Computed values

diamond-cubic Ge in Fd-3m, Bi on Ge's site next to S on Ge's site, at the measured lattice, charge 0, spin 1/2, about Cs symmetry, nucleus: Ge with 4 Ge at 2.45 Å, 6.22 Å from the atom with the most spin; HSE06 (remark: this charge is never the stable one; sensitive to the k-mesh; the isotropic part lacks core polarization); smallest-magnitude principal value of the ⁷³Ge hyperfine tensor: -8.11 MHz; ⁷³Ge hyperfine principal value A_2 (ordered by magnitude): -8.23 MHz; largest-magnitude principal value of the ⁷³Ge hyperfine tensor: -9.12 MHz
atomic H on Al(CH3)-precovered (5.3 nm⁻²) Al/Ni-terminated NiAl(110), 0.94 nm² cell; optB88-vdW//rev-vdW-DF2 (remark: the same calculation in rev-vdW-DF2 missed its lab check on clean surfaces); formation energy with H2(g) as the reference state: -0.13 eV; change in adsorbate binding energy from the clean surface (positive = weakened, negative = strengthened): 0.12 eV
β-Si3N4(0001) with 6.0 NH2 and 6.0 NH per nm², band of the rock of NH2 bonded to Si (mixed with the motion of the slab's own bonds; 7 modes per cell) at the reacting site before the step N-H* + MoCl5 → N-MoCl4* + HCl, 1.5 nm² cell; GGA-PBEsol (remark: not checked against measurements); IR intensity per cell with the field normal to the surface: 6.3 km/mol
amorphous Al2O3 on amorphous InGaZn4O7, Zn atom (bonded to 4 O at 1.92 to 2.02 Å; 4.3 Å from the defect's centre; 5.1 Å into the amorphous InGaZn4O7 from the interface) at N on O's site with added H (charge +3; spin moment 1 μB; 5.8 Å into the amorphous InGaZn4O7 from the interface) in a stack; HSE06 (remark: one small model of the interface; includes a wider rearrangement of the stack; atoms move off their sites); IAO-derived net atomic charge q(Zn) in the ground state: 1.47 e
α-cristobalite SiO2(101) surface with 4.9 single silanol groups/nm², reaction OH* + phenol → OPh* + H2O (surface group's replacement), 1.63 nm² cell; r2SCAN+rVV10; vacuum-referenced highest occupied level of the unreacted slab: -8.31 eV; slab LUMO energy relative to vacuum before the reaction step: -1.59 eV; out-of-plane dipole moment change per cell from the starting surface to the transition state (outward positive): 0.32 e Å; q_Hirshfeld(reacting Si) at the TS: 0.57 e
SnO2 in the amorphous state, reaction Sn-O + H2O → Sn-OH + H-O of one molecule with one Sn-O bond, at one 2.22 Å bond picked as typical, with the attacked Sn bonded to 7 O, and the leaving O to 3 Sn at angles of 113° and 139° to the bond; PBE0-D3(BJ) on r2SCAN+rVV10 geometries (remark: a learned potential made the glass; the attacked bond doesn't fully break); calculated supercell bandgap at the Γ point in the transition state: 2.82 eV; calculated zone-center band gap of the reacted supercell: 2.85 eV
α-AlF3(01-12) at its sixfold site, reaction Al(NH2)* + 2 F* → Al vacancy + AlF2(NH2)(g) at a top Al atom (originally bonded to 6 F), 1.92 nm² cell; r2SCAN+rVV10 (remark: not checked against measurements); energy to desorb the etch product: 6.12 eV
bare Si0.5Ge0.5(100), with buckled dimers (p(2×2)), surface Si atom (bonded to Si and 2 Ge, and to F of the adsorbate; 0.5 Å below the adsorbate-free surface's top heavy atom) beside reacted F2 (split into 2 × F (on Si)), coverage 0.82 per nm²; HSE06 ΔSCF on r2SCAN+rVV10 geometries (remark: one random arrangement of the alloy; other products may be lower); BE(Si 2p3/2) relative to E_vac of the surface prior to adsorption (single-line experimental calibration): 105.37 eV; Si 2p3/2 binding energy shift relative to the substrate peak: 1.14 eV
CH3NCH adsorbed on Si-terminated IrSi(011) (axes b < a < c) precovered with 7.6 Si per nm², 1.57 nm² cell; rev-vdW-DF2; net Bader charge of the adsorbate: -1.77 e; adsorption-induced work function change: -0.34 eV; maximum harmonic vibrational wavenumber of the adsorbate: 2998 cm-1
rock-salt ZrN, S replacing Zr (S_{Zr}); r²SCAN (remark: not checked against measurements); relaxation volume: 6.3 Å^3; (dE_f/dε_∥)_min over orientations, (001) biaxial strain, tension positive: -168 meV/%; max. slope of formation energy vs. (001) in-plane biaxial tensile strain across orientational variants of the defect: -152 meV/%; dE_f/dε for uniaxial stress ∥ [100] (ε > 0 in tension, min. over orientations): -76 meV/%; rate of change of the formation energy with uniaxial-stress tensile strain along [100], highest value over orientations: -63 meV/%
the reaction Al(C2H5)2* + RuCl2(CO)3* → Al(C2H5)2Cl* + RuCl(CO)3* on Al/Ru-terminated RuAl(110); optB88-vdW//rev-vdW-DF2 (remark: this method puts whole depositions too far uphill); ΔE of reaction with adsorbates at infinite separation: -0.85 eV
amorphous indium gallium zinc oxide with an atomic ratio of In:Ga:Zn = 1:4:1, O atom (bonded to 1 In and 2 Ga; 2.96 Å from the defect) at interstitial H (charge -1; as a hydroxyl; nearest metals Ga at 2.5 Å, In at 2.7 Å, In at 2.8 Å, In at 3.2 Å and Ga at 3.2 Å); LAK on r2SCAN geometries (remark: such values missed their lab check; a learned potential made the glass; metals trap two of the electrons, and in HSE06 such forms are almost never as stable as charge +1); ¹⁷O NMR quadrupolar coupling parameter C_Q: 5.11 MHz
[TaO(HPO4)(OH)3(H2O)]²⁻ anion in water, distorted octahedral, singlet, ligand bound by 1 phosphoryl O, protonated at phosphoryl O; ligand, in any protonation state: phosphate; B3LYP-D4/C-PCM with no outer waters; max. harmonic vib. freq.: 3828 cm-1
Rh(EtCp)(CO)2 adsorbed on Rh(111) precovered with 10.2 H per nm², 1.57 nm² cell; RPBE//rev-vdW-DF2 (remark: the same calculation in rev-vdW-DF2 missed its lab check on clean surfaces); adsorption energy E_ads (negative = bound): -1.09 eV
amorphous indium-gallium oxide (2:1 In:Ga), In atom (bonded to 6 O; to 5 O without the defect; 2.76 Å from the defect) at interstitial H (charge +1; as a hydroxyl; nearest metals In at 2.3 Å, In at 2.5 Å, In at 2.8 Å, In at 2.8 Å and In at 2.8 Å); r²SCAN (remark: not checked against measurements; a learned potential made the glass; without the cell's charged background, about 0.2 eV higher per unit of positive charge; with the core hole its sign may differ); initial-state contribution to the In 1s binding energy shift from the average over In atoms in the defect-free film: 0.22 eV; change in the atom's initial-state In 1s binding energy on introducing the defect: -0.07 eV
Ge vacancy near the HfO2/Ge(001) interface, 1.8 Å into the Ge from interface 1, the upper (001) face of Ge against HfO2, at a site bonded to 4 Ge, Fermi level at the VBM of Ge, against Ge; HISS (remark: one site in one model; the defect moves or rebonds away from this site; includes a wider rearrangement of the stack; not checked against measurements); formation energy of the defect with charge q = +4: -2.99 eV; formation energy of the defect with charge q = +3: -2.95 eV; formation energy of the defect with charge q = +2: -2.68 eV
ordered Mg0.125Zn0.875Se in F-43m, no. 216, Mo replacing Zn (Mo_{Zn}), an ordered alloy, on the 4b site with 4 Se neighbours at a mean 2.47 Å; HSE06; zero-phonon line (ZPL) for hole capture at q = 0: 1.49 eV; reorganisation energy λ for hole capture by a centre of charge 0: 0.32 eV; ⟨ħω⟩ (h⁺ capture, initial q = 0): 23 meV; S (Huang–Rhys, lower bound) for h⁺ capture at q = 0: 14.3; classical NMP hole-capture barrier (initial charge state 0): 1.05 eV; emission peak energy for radiative hole capture in charge state 0: 1.17 eV
the reaction Ir(acac)3* → Ir(acac)2* + acac* on Ir(111) precovered with 23.0 B per nm², 1.61 nm² cell, acac: acetylacetonate; harmonic transition-state theory on RPBE//rev-vdW-DF2 (remark: the layer has a lower arrangement that the search missed; the search may have missed a lower arrangement of the layer; the path may rise further; only an estimate, as no saddle converged; may be too fast, as any rise to the separated fragments isn't counted); log10 of the forward rate coefficient in s⁻¹ at 200 °C: -16.0; log10 of the forward rate coefficient in s⁻¹ at 300 °C: -11.1; log10 of the forward rate coefficient in s⁻¹ at 400 °C: -7.6; log10 of the reactive sticking probability at 300 °C: -29.7
CuAu-I ordered In0.5Ga0.5As in P-4m2, no. 115, Rh replacing Ga (Rh_{Ga}), net spin 1 μB at charge +1 and 2 μB at charge 0; HISS (remark: the spin is unsure; from an extrapolated curve; such barriers missed their lab check, and real ones can be far lower); E_b,n (classical, CC diagram, q = +1 before capture): 0.48 eV; E_b (Marcus), electron capture, q = +1: 0.53 eV; classical hole-capture energy barrier from the crossing of the configuration-coordinate curves, initial charge 0: 0.00 eV; hole capture barrier from Marcus theory (initial charge state 0): 0.00 eV
O_i near the a-HfO2/a-In3GaZn2O8 interface, 5.4 Å into the amorphous In3GaZn2O8 from interface 2, bonded to 2 O at charge +2, bonded to 2 In + 1 Zn at charge -2; HISS (remark: one site in one model; its depth differs with its charge; the same calculation in HSE06 missed its lab check); disproportionation energy U_eff for 2 D^q → D^(q+1) + D^(q−1), q = +1: -0.29 eV
amorphous indium gallium zinc oxide with an atomic ratio of In:Ga:Zn = 3:2:1, O atom (neighbours Ga at 1.90 Å (which has 4 O), Ga at 1.95 Å (5 O), In at 2.07 Å (6 O)), defect-free, quenched sample 3, 1 eV broadening, energy scale calibrated to ZnO's measured peak; r2SCAN with a full core hole (remark: such values missed their lab check; a learned potential made the glass); O K-edge absorption onset at a cross section of 0.25 Mb: 531.99 eV; O K-edge XAS centroid (528–548 eV): 539.02 eV; photon energy of the 1st of 3 absorption maxima at the oxygen K edge: 534.0 eV; absorption peak position E_peak at the O K edge (peak 2 of 3): 538.1 eV; energy position of peak 3 of 3 in the O K-edge absorption spectrum: 543.7 eV
bixbyite In2O3 in Ia-3, Mo on In's site next to a vacancy of In, on the In site with 6 O neighbours at a mean 2.18 Å and the In site with 6 O neighbours at a mean 2.19 Å, net spin 1 μB at charge +1 and 0 μB at charge 0; HISS + one-dimensional multiphonon theory with HSE06 coupling (remark: one charge is never the lowest (negative U); other routes probably dominate; such values missed their lab check badly, and real capture can be far faster); σ_n (direct multiphonon, 300 K, q = +1): 4e-15 cm²
InP in F-43m, no. 216, lithium interstitial at the P-core 30-degree Shockley partial, Burgers vector 1/6⟨112⟩, line along ⟨110⟩, glide plane (111), core structure: glide set, with its core atoms paired along the line, one defect per 16.7 Å of line; r²SCAN; nearest-neighbour distance of Li in the bulk, charge state +1: 2.54 Å; net charge on the lithium atom from Löwdin population analysis, for the bulk defect with total charge +1: 0.75 e
Mo(100) with one Mo atom 4.6 Å below the surface replaced by Hf; BEEF-vdW on rescaled rev-vdW-DF2 geometries (remark: the same calculation in rev-vdW-DF2 missed its lab check on pure metals); ΔE_sub (Hf from Hf(s), Mo to Mo(s)): -0.06 eV
Ga2O3 in the amorphous state, O atom (bonded to 3 Ga; 3.75 Å from the defect) at an O vacancy with one H 3.0 Å away (charge -1; as H on metal; the missing O was bonded to 3 Ga; the metals nearest to the vacant site are Ga at 1.5 Å, Ga at 1.8 Å, Ga at 2.3 Å, Ga at 3.2 Å and Ga at 3.5 Å); HSE06 on r2SCAN geometries (remark: such values missed their lab check; a learned potential made the glass; metals trap two of the electrons); ¹⁷O NMR quadrupolar coupling parameter C_Q: 5.40 MHz
unsaturated bond on three-coordinate Si (nearest neighbors Ge, O and Si) near the boundary between SiO2 and the (001) face of Si0.5Ge0.5 strained to the lattice parameter of Si, 0.7 Å into the Si0.5Ge0.5 from interface 2, total charge 0, reaction: Si• + H2O → Si-OH + H; r²SCAN (remark: one path at one site in one model; the released atom ends up bonded, not free; the bonds that change differ from those named; only one step of a longer route, starting from an intermediate; not checked against measurements); E_a,rev: 0.83 eV
InGaZnO4 in P2/m, no. 10, O–O complex (O_{i}–O_{i}), with its cations ordered, net spin 0 μB at charge 0 and 1 μB at charge -1, in a metastable form at charge 0; DD-r2SCAN (remark: a lower electronic state was found; it has rearranged away from the named sites; one charge is never the lowest (negative U); the pair isn't bound at some charges; one vibration describes it poorly; from an extrapolated curve; such values missed their lab check); S_HR in charge state -1, from the geometry of charge state 0: 120
H-covered AlN(000-1), reaction GaCl(g) + H* → GaHCl* (insertion in a surface bond) at a surface N atom, H on three top atoms in four, 1.00 nm² cell; r2SCAN+rVV10 (remark: not checked against measurements); adsorption energy E_ads of the reactant (negative = exothermic): -1.49 eV; E_rxn of the product vs. separated reactants: -0.99 eV
amorphous indium gallium zinc oxide with an atomic ratio of In:Ga:Zn = 5:1:6, O atom (of a hydroxyl; neighbours Zn at 2.01 Å (which has 4 O), Zn at 2.08 Å (4 O), Zn at 2.14 Å (5 O); H at 0.974 Å; 0.97 Å from the defect) at interstitial H (charge +1; as a hydroxyl; nearest metals Zn at 2.5 Å, Zn at 2.5 Å, Zn at 2.5 Å, Zn at 2.6 Å and Zn at 2.8 Å); LAK on r2SCAN geometries (remark: such values missed their lab check; a learned potential made the glass; includes a lasting rearrangement of the glass); ¹⁷O NMR quadrupolar coupling parameter C_Q: -5.82 MHz; η (EFG): 0.16
monoclinic HfO2 in P21/c, Nb on Hf's site next to a vacancy of O, charge -2, spin 1/2, on the O site with 4 Hf at a mean 2.20 Å, about C1 symmetry; HSE06; spin population summed over all Hf atoms: -0.01 electrons; spin population summed over all Nb atoms: 0.82 electrons; spin population summed over all O atoms: 0.19 electrons
α-Al2O3 in R-3c, no. 167, Ga–Mg complex (Ga_{Al}–Mg_{Al}), charge +2, spin 3/2, about C1 symmetry, nucleus: Ga with 6 O at 1.87 to 2.08 Å, part of the defect, 4.92 Å from the atom with the most spin; HSE06; atomic spin population (Voronoi partitioning): 0.000 electrons; local s-channel spin population (PAW-sphere projection): -0.001 electrons; d-projected spin magnetization within the atom's PAW sphere: 0.001 electrons
Si(100)-(2×1)-H phase with all dimers doubly occupied as H–Si–Si–H, band of the bend of SiH bonded to three Si (2 modes per cell) at the reacting site before the step Si-H* + BCl3 → Si-BCl2* + HCl, 1.2 nm² cell; GGA-PBEsol (remark: not checked against measurements); IR intensity per cell with the field normal to the surface: 0.1 km/mol